{"formula": "Nb4Ga2BC", "sg": "#162", "xc": "revTPSS", "remark": "doubtful: it includes the strain energy of another functional's geometry", "formation energy referenced to the P63/mmc phases of Nb2GaC and Nb2GaB [meV per atom]": -17.02}
{"formula": "Nb12Ga6B5C", "sg": "P-31m", "xc": "PBEsol", "remark": "doubtful", "formation energy referenced to the P63/mmc phases of Nb2GaC and Nb2GaB [meV per atom]": -9.639}